crystal; symmetry; system; theory; total (electronic + ionic) dielectric constant
MgZn₂Se₃; No. 115; -; DFT (PBEsol); 9.2
ZnAl₂SeTe₃; No. 1; -2.25% uniaxial deformation along [001]; DFT (r2SCAN); 9.4
MgHfN2; I-42d; -; DFT (r2SCAN); 9.5
YSc3O6; R-3; -; r²SCAN+D3(BJ)-ATM; 16.5